| Crystal | System | Functional | Remark | Surface-normal component of the infrared intensity per cell [km/mol] |
|---|---|---|---|---|
| (101)-oriented alpha-cristobalite SiO2 with 4.9 Q3 Si-OH surface sites per nm² | band of the O-H stretch of weakly hydrogen-bonded OH bonded to Si (one mode per cell) at the reacting site after the step Mo(CO)6 → Mo(CO)5* + CO, slab model with a cell area of 1.6 nm² | rev-vdW-DF2 | not checked against measurements; the product may have lower forms | 37 |
| otherwise hydrogen-terminated Si(110) surface | band of the symmetric Si-Cl stretch of Cl bonded to Si (mixed with the Si-Si stretch of SiH bonded to two Cl and Si; one mode per cell) at the reacting site after the step SiHCl3(g) → SiHCl2* + Cl* (at two bonded surface atoms (bare Si and bare Si)), slab model with a cell area of 1.3 nm² | r2SCAN+rVV10 | not checked against measurements; this method's intensities are noisy on Si and Ge, and weak ones by twofold or more; the product may have lower forms | 35 |
| β-Si3N4(0001) with surface densities of 6.0 nm⁻² for NH2 and 6.0 nm⁻² for NH | band of the N-H stretch of weakly hydrogen-bonded NH bonded to two Si (mixed with the antisymmetric N-H stretch of NH2 bonded to Hf and Si; one mode per cell) at the reacting site after the step N-H* + Hf(NEtMe)4 → N-Hf(NEtMe)3* + HNEtMe, slab model with a cell area of 1.5 nm² | rev-vdW-DF2 | not checked against measurements; the product may have lower forms | 2.2 |